* diamond cubic Si (Fd-3m), gold interstitial (Au_i), charge 0, spin 1/2, about Td symmetry, nucleus: Si with 4 Si at 2.35 to 2.44 Å and 1 Au at 2.77 Å, 2.77 Å from the atom with the most spin, mean of 6 alike: HSE (remark: this charge is never the stable one; probably depends on the cell's size; the isotropic part lacks core polarization) ²⁹Si Fermi contact term -22.7 MHz, anisotropic ²⁹Si hyperfine constant b (A∥ = a + 2b) 0.17 MHz